DFT results

| Crystal | Space group | Method | Result | lab value |
|---|---|---|---|---|
| η-MgZn$_{2}$ | P6$_{3}$/mmc | r2SCAN | theoretical E$_{gap}$ 0.00 eV | band gap 0 eV (metallic, no gap) |
| Co$_{2}$PtSe$_{6}$ | C2/m | r2SCAN+rVV10 | E$_{form}$ -0.31 eV/atom | - |